Calculated properties

1. Mo(C₆H₆)/Mo(111): rev-vdW-DF2 shortest bond from adsorbate Mo to surface Mo 2.60 Å, Mo-C bond length within the adsorbate 2.34 Å, C-C bond length within the adsorbate 1.42 Å